First-principles data

Within rev-vdW-DF2, a single P-for-Si substitution in the surface plane of TiSi(210) with mixed Si/Ti termination (lattice parameters b < c < a) is found to have a height of the phosphorus atom over the uppermost atoms of the pristine surface of -0.10 Å, a shift of P from its lattice site of 0.10 Å, a P–Si nearest-neighbour distance of 2.39 Å, a P–Ti nearest-neighbour distance of 2.49 Å, a Bader effective charge of P of -1.42 e and a maximum relaxation distance of any host atom of 0.05 Å.